{"compound": "amorphous In-Zn mixed oxide with a molar In-to-Zn ratio of 2:1", "system": "O atom (bonded to 2 In and 2 Zn; 3.97 Å from the defect) at interstitial H (charge +1; as a hydroxyl; nearest metals Zn at 2.5 Å, In at 2.6 Å, In at 2.6 Å, Zn at 2.7 Å and In at 2.8 Å)", "method": "DFT (r2SCAN)", "remark": "not checked against measurements; a learned potential made the glass; without the cell's charged background, about 0.2 eV higher per unit of positive charge; with the core hole its sign may differ", "initial-state contribution to the O 1s binding energy shift from the average over O atoms in the defect-free film [eV]": 0.32, "ΔEB(O 1s, initial state) with respect to the same site in the defect-free cell [eV]": 0.09}
{"compound": "m-ZrO2", "system": "scandium–carbon defect pair (Sc_Zr–C_O), charge +1, spin 1, on the O site with 3 Zr at a mean 2.09 Å, about C1 symmetry, nucleus: O with 1 Sc at 2.19 Å and 3 Zr at 2.19 to 2.24 Å, 2.68 Å from the atom with the most spin", "method": "PBEsol on HSE06 geometries", "a_iso(¹⁷O) [MHz]": -6.72, "uniaxial hyperfine constant b of the oxygen-17 nucleus (A∥ = a + 2b) [MHz]": -2.36, "nuclear quadrupole coupling constant of ¹⁷O [MHz]": -0.62, "atomic spin population (Voronoi partitioning) [electrons]": 0.043}
{"compound": "monoclinic β polymorph of Ga2O3 (C2/m) with Ga-site Mn doping (site fraction 8.33%, dopant density 3.2×10²¹/cm³)", "system": "periodic array of neutral dopants, site beside 6 O, at the undoped r2SCAN lattice, lowest competing form, site symmetry 1", "method": "DFT (r2SCAN)", "remark": "not checked against measurements", "energy relative to the preferred form with site symmetry m [eV]": -0.01, "average Mn nearest-neighbor distance [Å]": 2.020, "minimum nearest-neighbour distance of Mn [Å]": 1.912, "maximum nearest-neighbor (NN) distance d_max of Mn [Å]": 2.217, "Mn off-center displacement [Å]": 0.02, "magnetic moment per dopant atom [μ_B]": 4}
{"compound": "antipolar Pbca phase of ZrO2 with La and V substituted on 3.12% and 3.12% of the cation sites, respectively", "system": "stress-free, one quasi-random Zr30LaVO64 cell", "method": "DFT (LDA)", "remark": "not checked against measurements", "ΔE vs. Pca2_1 [meV per formula unit]": -11.8}
{"compound": "uncovered (111) face of copper", "system": "O atom (bonded to H and P; one of 2 alike) of intact adsorbed BuPO3H2, coverage 0.67 per nm²", "method": "PBEsol ΔSCF on r2SCAN+rVV10 geometries", "remark": "its lab check passed, but had no case like this", "O 1s BE (vs. EF, one-point calibration to experiment) [eV]": 532.91}
{"compound": "Ge(100)-(2×1) with one SH and one H on each dimer, all SH on the same side of the dimer row", "system": "etch step (*Ge)2(*GeH)Ge(SH) + HCl(g) → (*Ge)(*GeH)GeCl(SH) + *GeH (HCl breaking the Ge-Ge back bond), at a site where one Ge atom starts bonded to S at 2.26, Ge at 2.45, Ge at 2.46, Ge at 2.50 Å, 1.28 nm² cell", "method": "RPBE//r2SCAN+rVV10", "remark": "r2SCAN+rVV10 missed its lab check on barriers; a lower path may exist", "intrinsic barrier from the adsorbed state [eV]": 1.50, "ETS − E_separated reactants [eV]": 1.68, "energy barrier for the back reaction [eV]": 0.75, "overall activation energy, taken as the largest climb from any state to a later one [eV]": 1.68}
{"compound": "Si dangling bond backed by two Si and one Ge near the SiO2/Si0.5Ge0.5(001) interface, with the Si0.5Ge0.5 strained to Si", "system": "0.8 Å into the Si0.5Ge0.5 from interface 2, total charge 0, reaction: Si-H + H′2 → Si-H′ + HH′", "method": "HISS", "remark": "one path at one site in one model; the same calculation in HSE06 missed its lab check", "E(initial) w.r.t. isolated passivated site (q = 0) + gas-phase H2 [eV]": 0.28, "TS energy vs. isolated neutral passivated site + H2(g) [eV]": 2.83, "energy of the final configuration relative to an isolated uncharged passivated centre and one H2 molecule in vacuum [eV]": 0.65}
{"compound": "short-circuited Pd(001)/PbZr0.5Ti0.5O3(001)/Pd(001) capacitor with a tetragonal P4mm film", "system": "16 cation planes thick, ending in (Zr,Ti)O2 below and PbO above, ordered alloy, fcc Pd strained to fit the film, single domain", "method": "PBEsol on r2SCAN+rVV10 geometries", "remark": "not checked against measurements; sensitive to the k-mesh; sensitive to spin; an interface reacted", "interface-averaged electron Schottky barrier in the up-polarized state minus that in the down-polarized state [eV]": 0.70}
{"compound": "amorphous In-Ga mixed oxide with a molar In-to-Ga ratio of 2:1", "system": "O atom (bonded to 1 In and 2 Ga at 1.83 to 2.25 Å), defect-free, quenched sample 8", "method": "LAK on r2SCAN geometries", "remark": "such values missed their lab check; a learned potential made the glass", "¹⁷O quadrupolar coupling constant C_Q [MHz]": 5.15}
{"compound": "the reaction Al(CH3)3Cl* + ZrCpCl2* → Zr(CH3)CpCl2* + Al(CH3)2Cl* on Al-terminated D023-ZrAl3(110)", "method": "optB88-vdW//rev-vdW-DF2", "remark": "this method puts whole depositions too far uphill", "reaction energy for separately adsorbed reactants and products [eV]": -0.09}
{"compound": "an SnS-type monolayer of SnTe", "system": "at +2% strain along the zigzag axis with the other axis held, relaxed from a polar start", "method": "r2SCAN+rVV10", "remark": "not checked against measurements", "minus the ionization energy referenced to the upper vacuum level, with the VBM 0.80 of the way from Γ toward X [eV]": -4.418, "conduction band minimum relative to the vacuum above (at 0.80 of the way from Γ to X) [eV]": -3.420}
{"compound": "F occupying an interstitial site under the (131) surface of TiSi2 in the C54 structure with mixed Si/Ti termination", "system": "axes a < b < c, the most weakly bound atom of an adsorbed layer of 9.5 F atoms/nm² (7 per cell), with the others left on the surface, most stable site 2.15 to 4.3 Å deep", "method": "rev-vdW-DF2", "remark": "metastable, as a structure with a displaced host atom lies lower", "F z-coordinate relative to the top atoms of the clean slab (positive towards vacuum) [Å]": -3.74, "distance between F and the closest Si atom [Å]": 1.81, "distance between F and the closest Ti atom [Å]": 2.04, "minimum separation between this F and the remaining F adatoms [Å]": 5.22, "net Bader charge of F [e]": -0.94}
{"compound": "NbN", "space_group": "#187", "system": "carbon trapped by the nitrogen vacancy, C next to 6 Nb and 2 N, including the vacancy's formation, C taken from CH4 with release of H2, removed N referred to the pure element", "method": "DFT (r2SCAN)", "remark": "not checked against measurements", "energy of solution ΔE_sol (ZPE not included) [eV]": 3.13, "solution energy E_sol including zero-point energy [eV]": 2.58}
{"compound": "reaction HCOOH* → HCO* + OH* on Ru(10-15) precovered with 1.2 dmbd per nm²", "system": "1.69 nm² cell, dmbd: 2,3-dimethylbutadiene", "method": "harmonic transition-state theory on RPBE//rev-vdW-DF2", "remark": "any barrier to entering the layer is left out", "log10 of the reactive sticking coefficient at 300 °C, neglecting site blocking by the layer": -3.1}
{"compound": "Mg-Hf co-doped wurtzite AlN with 8.33% Mg and 8.33% Hf on the cation sites", "system": "(0001) film at +1% biaxial strain, one quasi-random Al40Mg4Hf4N48 cell, uniform polarization reversal through the layered hexagonal structure", "method": "HSE06 on r2SCAN+rVV10 geometries", "calculated Eg (at the transition state) [eV]": 3.1}
{"compound": "Ti-O bond-breaking reaction in wet etching of Ti silicate by aqueous HF (cluster model Ti(OH)3-OSi(OH)3)", "system": "3 further explicit waters, etchant at 1 mol/L, a path on which the metal first binds the new group", "method": "ωB97M-V/SMD//B3LYP-D4", "remark": "this method missed its lab check; the metal has fewer neighbors than in many solids, so may react far more easily than its film; the metal may hold too few waters; ωB97M-V's barriers on metals are below measured ones; forms with a further bridge, which can be much lower, were left out", "Gibbs free energy barrier at 25 °C (largest rise from the reactants or any preceding minimum) [kJ mol⁻¹]": 45.7, "log10 of the Eyring rate constant per bond (s⁻¹) at 25 °C and 1 M etchant": 4.8}
{"compound": "N2H4 adsorbed on Rh(111) precovered with 1.9 (EtCp) per nm²", "system": "1.57 nm² cell", "method": "r2SCAN+rVV10//rev-vdW-DF2", "remark": "the same calculation in rev-vdW-DF2 missed its lab check on clean surfaces; the slab's lower magnetic state isn't used", "chemisorption or physisorption energy (negative if bound) [eV]": -1.20}
{"compound": "bare Al(111)", "system": "ordered monolayer of the alkyne C20H38 (R-C≡CH → RCC* + ½ H2, R = octadecyl), 4.84 molecules per nm², 1 per cell", "method": "BEEF-vdW on rev-vdW-DF2 geometries", "remark": "not checked against measurements; a thicker slab binds a little more weakly", "per-molecule reaction energy ΔEr (from the uncoated surface and gaseous reactant, ΔEr < 0 favorable) [eV]": -1.34}
{"compound": "β-Si3N4(0001) with surface densities of 6.0 nm⁻² for NH2 and 6.0 nm⁻² for NH", "system": "band of the Mo-C stretch of C bonded to Mo and O (mixed with the torsion of NH2 bonded to Si; the lower in wavenumber of 2 such; one mode per cell) at the reacting site after the step Mo(CO)6 → Mo(CO)5* + CO, 1.5 nm² cell", "method": "r2SCAN+rVV10", "remark": "the product may have lower forms", "average bond length for the stretching mode [Å]": 2.025, "longitudinal interatomic force constant (Cartesian IFC) of the bond [eV/Å²]": 5.6}
{"compound": "MoF6 adsorbed on GaN(0001), with OH on three in four of the top Ga atoms and H2O on the rest", "system": "coverage 0.95 per nm², intact", "method": "ωB97M-V//r2SCAN+rVV10", "remark": "not checked against measurements; partly dissociated, with a bond stretched by over 18%; the slab has an unscreened polarization field; the surface is metastable, as it has a lower form; at best metastable, as a reacted form is lower in r2SCAN+rVV10; a bond of the surface opens", "E_slab+ads − E_slab − E_ads,free [eV]": -1.32}
{"compound": "MgCp2 adsorbed on hydroxylated hexagonal La2O3(0001), with 10.0 OH per nm²", "system": "coverage 0.83 per nm², intact", "method": "r2SCAN+rVV10", "remark": "not checked against measurements; partly dissociated, with a bond stretched by over 18%; one of several forms of this termination; the surface is metastable, as it has a lower form; a bond of the surface opens", "E_slab+ads − E_slab − E_ads,free [eV]": -1.69}
{"compound": "3C-SiC", "space_group": "F-43m", "system": "Pt on Si's site, 3C polytype, charge 0, spin 1, about Cs symmetry, nucleus: C with 3 Si at 1.85 to 1.89 Å and 1 Pt at 2.04 Å, 2.04 Å from the atom with the most spin", "method": "r2SCAN on HSE06 geometries", "remark": "the ground state is unsure", "atomic spin population (Voronoi partitioning) [electrons]": 0.170}
{"compound": "polar orthorhombic HfO2", "space_group": "#29", "system": "phosphorus interstitial defect (P_i)", "method": "hybrid DFT (HSE06)", "remark": "a lower state may be missing; the guest may have taken a host atom's site; this method missed its lab check", "q_min (lowest stable charge state) [e]": -3}
{"compound": "tetragonal-phase (P4mm) PbTiO3 (001) capacitor with a SrO-ended SrRuO3(001) lower electrode and a SrO-ended SrVO3(001) upper electrode, shorted", "system": "17 cation planes thick, ending in TiO2, cubic perovskite SrRuO3 and cubic perovskite SrVO3 strained to fit the film, abrupt single-domain model, polarized away from the top interface, at the interface that the polarization points toward", "method": "r2SCAN+rVV10", "remark": "not checked against measurements", "areal density of Ti(film)–Sr(electrode) contacts [per nm²]": 26.6, "shortest contact distance between film Ti and electrode Sr atoms [Å]": 3.43, "average Ti(film)–Sr(electrode) bond length [Å]": 3.43, "areal density of Pb(film)–Sr(electrode) contacts [per nm²]": 6.6, "shortest contact distance between film Pb and electrode Sr atoms [Å]": 3.99, "average Pb(film)–Sr(electrode) bond length [Å]": 3.99}
{"compound": "amorphous In-Ga mixed oxide with a molar In-to-Ga ratio of 1:2", "system": "In atom (bonded to 5 O at 2.10 to 2.22 Å), defect-free, quenched sample 5", "method": "LAK on r2SCAN geometries", "remark": "such values missed their lab check, which had only other elements; a learned potential made the glass", "C_Q (e²qQ/h) of ¹¹⁵In [MHz]": 189}
{"compound": "bond scission in Mo(NH3)P(PF3)4* to give Mo(NH3)P(PF3)3* and PF3* on a β-Mo2N(001) slab terminated by Mo and N atoms", "method": "rev-vdW-DF2", "remark": "this method missed its lab check", "barrier height from the adsorbed reactant to the transition state [eV]": 0.86}
{"compound": "interstitial hydrogen just below the molybdenum (111) surface", "system": "1.9 H atoms/nm², most stable site up to 2.15 Å deep", "method": "rev-vdW-DF2", "H z-coordinate relative to the top atoms of the clean slab (positive towards vacuum) [Å]": -2.79, "distance between H and the closest Mo atom [Å]": 1.83, "net Bader charge of H [e]": -0.46}
{"compound": "am-Ga2O3", "system": "H atom (neighbours Ga at 1.67 Å (which has 3 O), Ga at 1.97 Å (4 O); nearest O at 2.50 and 2.51 Å) at an O vacancy holding one H (charge 0; as H on metal; the missing O was bonded to 3 Ga; nearest metals Ga at 1.5 Å, Ga at 1.7 Å, Ga at 2.7 Å, Ga at 2.8 Å and Ga at 3.4 Å)", "method": "LAK on r2SCAN geometries", "remark": "not checked against measurements; a learned potential made the glass; this form is never the stable one in HSE06", "isotropic ¹H HFCC [MHz]": 152, "smallest-magnitude principal value of the ¹H hyperfine tensor [MHz]": 145, "intermediate-magnitude principal value of the ¹H hyperfine tensor [MHz]": 147, "principal hyperfine parameter Aii of ¹H (largest in magnitude) [MHz]": 164}
{"compound": "amorphous In-Zn mixed oxide with a molar In-to-Zn ratio of 5:1", "system": "In atom (bonded to 6 O; 3.83 Å from the defect) (the higher in shift of 2 such) at an O vacancy holding one H (charge +1; as H on metal; the missing O was bonded to 2 In and 1 Zn; nearest metals Zn at 1.9 Å, In at 2.2 Å, In at 2.6 Å, Zn at 2.7 Å and In at 3.3 Å)", "method": "DFT (r2SCAN)", "remark": "not checked against measurements; a learned potential made the glass; includes a lasting rearrangement of the glass; without the cell's charged background, about 0.2 eV higher per unit of positive charge; with the core hole its sign may differ", "initial-state contribution to the In 1s binding energy shift from the average over In atoms in the defect-free film [eV]": 0.00, "ΔEB(In 1s, initial state) with respect to the same site in the defect-free cell [eV]": 0.18}
{"compound": "amorphous In-Zn mixed oxide with a molar In-to-Zn ratio of 1:2", "system": "O atom (bonded to 1 In and 3 Zn; 2.99 Å from the defect) at an O vacancy holding two H (charge +2; as one H on metal and a hydroxyl; the missing O was bonded to 2 In and 2 Zn; nearest metals Zn at 1.9 Å, In at 2.4 Å, Zn at 2.7 Å, In at 2.7 Å and Zn at 3.1 Å)", "method": "LAK on r2SCAN geometries", "remark": "such values missed their lab check; a learned potential made the glass", "¹⁷O quadrupolar coupling constant C_Q [MHz]": -3.47}
{"compound": "rock salt GaN with Mg on 16.7% of the cation sites and Ta on 8.33% of the cation sites", "system": "stress-free, one quasi-random Ga36Mg8Ta4N48 cell", "method": "DFT (LDA)", "remark": "not checked against measurements", "a [Å]": 4.229}
{"compound": "adsorbed Mg monomer on clean TaN(100) (cubic, distorted)", "method": "rev-vdW-DF2", "remark": "the same calculation in r2SCAN+rVV10 missed its lab check on metal adatoms; a soft, vacancy-free slab, unlike the real crystal", "Eb of the adatom relative to the free atom (negative = bound) [eV]": -1.057}